Simulation summary

α-quartz SiO2 [P3221], S on O's site next to interstitial Cu, charge 0, spin 1/2, about C1 symmetry, nucleus: S with 2 Si at 2.04 to 2.42 Å and 1 Cu at 2.22 Å, part of the defect, 2.22 Å from the atom with the most spin by r2SCAN on HSE06 geometries (remark: this charge is never the stable one) → ³³S quadrupolar coupling constant CQ 14.8 MHz, atomic spin population (Voronoi partitioning) 0.233 electrons
AlN, lithium substitutional on aluminum next to a sulfur substitutional on nitrogen (Li_Al–S_N), charge +1, spin 1, about Cs symmetry, nucleus: S with 3 Al at 2.22 to 2.25 Å and 1 Li at 2.27 Å, part of the defect, 3.03 Å from the atom with the most spin by DD-PBE0 on HSE06 geometries (remark: the sign means little, as η is near 1) → ³³S quadrupolar coupling constant CQ -3.75 MHz